DFT results

Q: What does optB86b-vdW give for AgNi2VS4 [P-42m] (+2.4% strain along [110], no Poisson relaxation)?
A: The total magnetic moment per atom is 0.21 μB per atom.

Task: estimate the PET-OMAD-S (machine-learned potential) result for ordered ZnS0.75Te0.25 [R3m] (-4.5% strain along [0001], no Poisson relaxation) (remark: without LO-TO splitting).
Answer: highest optical phonon frequency at Γ 363 cm-1

Q: What does r2SCAN give for PbZrO3 [P2_1/m] (at 4 GPa)?
A: The lowest optical phonon frequency at Γ (imaginary shown as negative) is 52.02 cm-1, the one-third of the trace of the high-frequency dielectric tensor is 5.862 and the n_avg (long-wavelength limit, mean over directions) is 2.421.
As measured, PbZrO3 (Pbam) at ambient pressure has an electronic permittivity of 4.8 and a refractive index of 2.18 (at 589 nm, middle principal value).

Q: What does PBEsol give for HgGaSbTe [R3m]?
A: The volume is 31.3 Å3/atom.